When the band of the bend of OH bonded to Hf and Si (mixed with the Si-O stretch of OH bonded to Si; bend of OH bonded to Si; 2 modes per cell) at the reacting site before the step Hf-O-H* + Hf(NMe2)4 → Hf-O-Hf(NMe2)3* + HNMe2 (earlier: HfCl4 binds at O-H and loses Cl as HCl, then H2O replaces the grafted group's Cl with OH, releasing HCl (three times)) on α-cristobalite SiO2(101) with 4.9 single silanols per nm² (1.6 nm² cell) is calculated with DFT (PBEsol) (remark: not checked against measurements; rough, from few k-points), the infrared intensity per cell, sum of the two in-plane polarizations is 430 km/mol.